Ti<sub>2</sub>ZnAl<sub>5</sub> (I4/mmm) / r2SCAN meta-GGA / magnetic moment 0.0 Bohr magnetons per atom